- Ca$_2$YAu$_3$ (Cmmm): GGA-PBEsol (remark: without LO-TO splitting) top zone-centre optical mode 198 cm-1
- CoNi$_2$Cu$_2$ (P$\bar{3}$m1): GGA-PBEsol (remark: without LO-TO splitting) top zone-centre optical mode 292 cm-1